Computed values

r²SCAN gives Hf on Si's site next to P on Si's site in beta-Si3N4 (space group P63/m) (charge +1) an average Bader charge of 2 Si atoms 3.2 Å from the defect center of 3.08 e, a Bader charge of one N atom 3.3 Å from the defect center of -2.30 e, a Bader charge of one Si atom 3.4 Å from the defect center of 3.09 e and an average Bader charge of 2 Si atoms 4.2 Å from the defect center of 3.09 e.
r2SCAN with semicore states gives a Zn atom (bonded to 4 O at 1.93 to 1.98 Å) in a-InGaZnO (In:Ga:Zn = 3:2:1) (defect-free quenched configuration #6) (remark: such values missed their lab check; a learned potential made the glass) a ⁶⁷Zn quadrupolar coupling constant C_Q of -14.1 MHz.
r2SCAN on HSE06 geometries gives the (Y_Hf + Y_Hf) complex in monoclinic HfO₂ (space group P2₁/c) (charge -1, spin 1/2, about C1 symmetry, nucleus: O with 3 Hf at 2.05 to 2.16 Å, 2.63 Å from the atom with the most spin) (remark: a lower, rearranged state exists) a ¹⁷O C_Q of -1.96 MHz and a Voronoi atomic spin population ρ of 0.118 electrons.
ωB97M-V//r2SCAN+rVV10 predicts that the reaction Mg(OiPr)* + F* → Mg vacancy + MgF(OiPr)(g) at a top Mg atom (originally bonded to 5 F) on MgF₂(110) (cell area 1.58 nm²) (remark: not checked against measurements) has an energy required for desorption of the etch product of 6.31 eV.